Crystal  Space group  Case  Method  Remark  Result
NbTe4  P4/mcc, #124  (1 0 0) facet, 19.5 Å thick layer  LDA  -  work function 4.9 eV
Mo10Si5P  C2  neutral Mo-on-Si antisite (next to 10 Mo), 32-atom cell, from the pure elements  r²SCAN  -  formation energy 1.9 eV
GeSb4Se4  P-3m1, #164  Ge-site In, 1 in every 4 substituted  HSE06  doubtful: it includes the strain energy of another functional's geometry  substitution energy -0.5 eV
BaSrHgSn  F-43m, #216  Sn-site Si, 1 in every 8 substituted  SCAN0  -  calculated widest gap near the Fermi level 1.097 eV; calculated gap between filled and empty levels 1.097 eV
SrAlNbO5  C2/c  -  SevenNet-0 (machine-learned potential)  -  shear modulus (Hill average) 52.28 GPa; Young's modulus (Hill average) 134.9 GPa; Poisson's ratio (Hill average) 0.290; longitudinal speed of sound in a polycrystal 6.393 km/s; transverse speed of sound in a polycrystal 3.476 km/s; elastic Debye temperature 481.4 K
In4PAs2Sb  I-42m, #121  (1 0 0) facet, 9.2 Å thick layer  HISS  doubtful: it includes the strain energy of another functional's geometry  surface energy 1.1 J/m2
BaTeI  Immm, #71  -  PBEsol  without LO-TO splitting  highest zone-center phonon 175 cm-1
Mg2CuGa8  Cmmm, #65  Ga-site Zn (site 2 of 3), 1 in every 24 substituted  PBEsol  -  density of states within about 0.4 eV of the Fermi level 0.351 states/eV per atom
Au4Ag2Cd3  C2/m  -  PET-OMat-S (machine-learned potential)  -  volume 19 Å³/atom
Hf3ZrV4C6N2  Pm, #6  -  r²SCAN  -  volume 11 Å³/atom
CsPO3  Pnma, #62  neutral vacancy on the Cs sublattice, supercell of 40 atoms  r²SCAN  -  net spin moment of the cell 1 μB; largest spin moment on one atom 0.083 μB
Mo4Se6TeS  P1, #1  -  r²SCAN+SOC  doubtful: it includes the strain energy of another functional's geometry  energy of mixing from Mo2Se3Te and Mo2Se3S in the P-1 structure 1.579 meV/atom
NbMo2Pt4Al4  Cm, #8  neutral vacancy on the Mo sublattice (next to 6 Al and 6 Pt), supercell of 33 atoms  vdW-DF3-opt1  doubtful: the average over energy may be far from the value at the Fermi level itself, and can even change the other way  density of states within about 0.4 eV of the Fermi level 0.567 states/eV per atom
CoVS3  P21/m, #11  (1 0 0) facet, 17.5 Å thick layer  HSE06  -  work function 6.2 eV
OsRuP4  P2/m  -  PBEsol  -  volume 14 Å³/atom
SrNiGa3  I4mm, #107  neutral vacancy on the Ga sublattice (5-fold site), supercell of 25 atoms  PBEsol  -  density of states within about 0.4 eV of the Fermi level 0.531 states/eV per atom